Formula & System & Method & Remark & Stable charge across the gap of amorphous InGaZnO4 [e] \\
\hline
O vacancy with added 2 H near the interface of amorphous SiO$_2$ on amorphous InGaZnO$_4$ (model 2) & 1.2 Å into the a-InGaZnO$_4$ from interface 1 & TASK & one site in one model; shallow levels aren't counted; the passivant doesn't stay bonded at the defect; the defect moves or rebonds away from this site & 4 \\
defect complex of an oxygen vacancy and an added fluorine atom near the a-Al$_2$O$_3$/a-InGaZnO$_4$ heterointerface & 1.2 Å into the a-Al$_2$O$_3$ from interface 1 & HISS & one site in one model; shallow levels aren't counted; includes a wider rearrangement of the stack & 1 \\